Simulation summary

Within DD-PBE0 on HSE06 geometries, an Al vacancy defect (Vac_Al) in α-Al₂O₃ [R3̄c] (charge -1, spin 1, about C1 symmetry, nucleus: O with 4 Al at 1.85 to 2.08 Å, 2.3 Å from the atom with the most spin, mean of 2 alike) is found to have an isotropic ¹⁷O hyperfine coupling a of -17.2 MHz, an axial ¹⁷O hyperfine coupling b (A∥ = a + 2b) of -10.3 MHz, a quadrupole coupling eQVzz/h of ¹⁷O of 3.22 MHz and a net spin on the atom (in its Voronoi cell) of 0.115 electrons.